Simulation summary

[hybrid DFT (HSE06)] CoRb2Se2 (Ibam): computed bandgap energy = 3.32 eV
[DFT (r2SCAN)] Pt2RhTa3 (P4/mmm): rigidity modulus = 111 GPa, Young's modulus E = 292 GPa, Poisson ratio (ν) = 0.32, density = 18 g/cm³, bulk modulus = 263 GPa, universal anisotropy index A^U = 1.7
[r²SCAN+rVV10] HfCl2F2 (P2/c): binding energy per atom relative to free atoms (SOC included) = 5.18 eV per atom
[DFT (r2SCAN)] cubic double perovskite strontium gallium tantalate: CBM effective mass = 1.50 m_0
[r²SCAN+rVV10] C15H13NO3 (P-1): principal component of the electric field gradient at the nitrogen site = -4.69 ×10²¹ V/m², asymmetry parameter η of the N EFG tensor = 0.26, modulus of the nitrogen nuclear quadrupole coupling e²Qq/h = 2.32 MHz, highest nuclear quadrupole resonance frequency of nitrogen = 1.88 MHz
[DFT (r2SCAN)] Re2Pm5O12 (C2/m) (remark: 4f levels left out): computed bandgap energy = 0.23 eV
[DFT (r2SCAN)] Pd7Y3 (C2/m) (remark: metallic, and in good metals electrons carry most of the heat): bulk modulus divided by modulus of rigidity = 2.72, compressional wave velocity = 4.42 km/s, vt = 2.19 km/s, mean sound speed = 2.46 km/s, θD = 280 K, minimal lattice thermal conductivity (k_min) = 0.71 W/m-K
[hybrid DFT (HSE06)] CoCl2·6H2O (C2/m): computed direct band gap = 4.97 eV
[DFT (r2SCAN)] Rh3MgB2 (P6/mmm): formation energy per atom = -0.51 eV per atom
[DFT (r2SCAN)] α-formamidinium tin triiodide (Amm2): Sn 5s orbital occupancy per atom = 1.9, centre of gravity of the occupied Sn 5s states with respect to the top of the valence band = -6.34 eV, Sn 5p orbital occupancy per atom = 1.4, centre of gravity of the occupied Sn 5p states with respect to the top of the valence band = -3.43 eV, C 2p orbital occupancy per atom = 2.2, centre of gravity of the occupied C 2p states with respect to the top of the valence band = -8.45 eV
[r²SCAN+rVV10 shifted to the HSE06 gap] SnGaAgS4 (I-4): n(0) = 2.45, ε_inf = 6.02, optical constant n at 589 nm = 2.64, optical anisotropy Δn in the long-wavelength limit = 0.037, birefringence at 589 nm = 0.049, direct absorption edge (α = 1 μm⁻¹) = 2.62 eV
[DFT (r2SCAN)] Cu3SrSi (Imma): absorption cross section per unit volume of a small sphere in water from 400 to 700 nm = 21 μm²/μm³, absorption cross section per unit volume of a small sphere in water from 700 to 1350 nm = 5.7 μm²/μm³